First-principles data

- tetragonal Ag2CuS4Si in I-4, no. 82: HSE06 E_f -0.4 eV per atom
- tetragonal In3Na in I4/mmm, no. 139: PBEsol E_f -0.1 eV per atom
- CaAlSbO in P63mc: PBEsol E_f -1.6 eV per atom
- NaInS in Cmcm: r²SCAN E_f -0.9 eV per atom
- LaPdCuGa in R3m: vdW-DF2 (remark: doubtful: it includes the strain energy of another functional's geometry) E_f -0.5 eV per atom
- Ba2SrPbTe2S2 in P2/m: PET-MAD-S 1.6 (machine-learned potential) E_f -1.8 eV per atom
- cubic InPSn in F-43m, no. 216: LDA E_f 0.4 eV per atom
- monoclinic ordered Mg0.5Cd0.25Zn0.25Se0.25S0.75 in Cm, no. 8: r2SCAN+D3(BJ) E_f -1.3 eV per atom
- cubic F6HfSr in Fm-3m, no. 225: SCAN+rVV10 E_f -4.2 eV per atom
- BaAsSi in P-6m2: PBEsol E_f -0.6 eV per atom
- orthorhombic Mg2O6Sn3Zn in Fmm2, no. 42: MACE-MPA-0 (machine-learned potential) E_f -1.8 eV per atom
- cubic AlCo4Ta in F-43m, no. 216: r2SCAN+rVV10 E_f -0.1 eV per atom
- Sb2S3 in Fdd2: HSE06 E_f -0.1 eV per atom; vs measured: Sb2S3 (antimonite, Pnma): formation enthalpy = -0.30057 eV/atom (298 K)
- Al2ScGaN4 in R3m: PET-OMAD-S+D3(BJ) (machine-learned potential) E_f -1.3 eV per atom
- Pb4CdTe2Se3 in Cm: BEEF-vdW E_f -0.5 eV per atom
- orthorhombic Mo2Si4TaV in Pmm2, no. 25: RPA@r2SCAN E_f -0.2 eV per atom
- monoclinic Cl2Te2Zr in C2/m, no. 12: r²SCAN (remark: doubtful: it includes the strain energy of another functional's geometry) E_f -1.3 eV per atom
- monoclinic ordered Mg1.5Cd0.5OS in C2, no. 5: r²SCAN E_f -1.9 eV per atom
- rhombohedral F3O4PSn3 in R3, no. 146: vdW-DF2 E_f -2.3 eV per atom
- Lu3AgGa2 in P4/mmm: rev-vdW-DF2 (remark: doubtful: it includes the strain energy of another functional's geometry) E_f -0.5 eV per atom
- monoclinic FeRbSe2 in C2/c, no. 15: r²SCAN E_f -1.0 eV per atom
- cubic Br3Ca2F in Pn-3m, no. 224: r²SCAN E_f -2.6 eV per atom
- Ru5PtAl6 in C2/m: SG4 E_f -0.7 eV per atom
- Cu2Al2SeS3 in C2: r2SCAN+D3(BJ)-ATM E_f -0.9 eV per atom
- tetragonal MoTa10V in I4/mmm, no. 139: HSE06 E_f 0.0 eV per atom
- rhombohedral Hf2N2Nb in R-3m, no. 166: optB86b-vdW E_f -1.4 eV per atom
- monoclinic Li2Se3Si in Cc, no. 9: r²SCAN E_f -1.0 eV per atom
- TiCu2Ga in P4/mmm: HSE06 (remark: doubtful: it includes the strain energy of another functional's geometry) E_f -0.1 eV per atom
- rhombohedral ordered In0.2Ga0.8Sb in R3m, no. 160: PBEsol E_f -0.1 eV per atom
- trigonal AsBaO6Sb in P312, no. 149: TPSS E_f -1.9 eV per atom
- monoclinic Au6Bi3SeTe2 in Cm, no. 8: LDA (remark: doubtful: it includes the strain energy of another functional's geometry) E_f -0.1 eV per atom
- cubic Co4RhZr in F-43m, no. 216: LDA (remark: doubtful: it includes the strain energy of another functional's geometry) E_f -0.2 eV per atom